Calculations on RhSn2 (space group I4/mcm) (+1% biaxial strain in the (001) plane) with AM05 yield a density of states within about 0.2 eV of the Fermi energy of 0.396 states/eV per atom. Calculations on LaGa2 (space group P6/mmm) (at the lattice parameters of CaGa2) with WC yield a density of states within about 0.2 eV of the Fermi energy of 0.717 states/eV per atom and a mean carrier speed at the Fermi energy of 4.059 10⁵ m/s. Calculations on RuIrCo4 (space group C2/m) with HSE06 hybrid DFT (remark: doubtful: the cells may be in different spin or electronic states, so their differences needn't come from the stated change) yield a density of states within about 0.2 eV of the Fermi energy of 0.471 states/eV per atom, a spin polarization near EF of -42.96 % and a largest atomic spin magnetic moment of 2.233 μ_B. With HSE06 hybrid DFT, we obtain for V7Ru (space group Im-3m) a density of states within about 0.2 eV of the Fermi energy of 1.117 states/eV per atom. With DFT (PBEsol), we obtain for Ga4N3P (space group R3m) (at 8 gigapascals) a density of states within about 0.2 eV of the Fermi energy of 0.084 states/eV per atom. Calculations on Mo3Ga2 (space group P4/mbm) with rev-vdW-DF2 yield a density of states within about 0.2 eV of the Fermi energy of 0.756 states/eV per atom. With rSCAN, we obtain for NbAu2 (space group P6/mmm) (-4.5% biaxial strain in the (11-20) plane) a density of states within about 0.2 eV of the Fermi energy of 0.291 states/eV per atom. Calculations on Ir3Ge (space group Pm-3m) with r2SCAN meta-GGA yield a density of states within about 0.2 eV of the Fermi energy of 1.076 states/eV per atom, a mean carrier speed at the Fermi energy of 2.627 10⁵ m/s, a Voigt–Reuss–Hill shear modulus of 122.5 GPa, a VRH-averaged elastic modulus E of 323.4 GPa, an elastic modulus C11 of 411.7 GPa and an elastic modulus C12 of 243.5 GPa.